Ni substituting for Ru at the Σ3 (111)[1-10] symmetric tilt grain boundary in CsCl-type RuAl, one solute atom per 0.62 nm² | DFT-r2SCAN (remark: not checked against measurements) | E<sub>seg</sub> at the most stable segregation site, relative to a substitutional site in bulk RuAl (negative if bound) 0.18 eV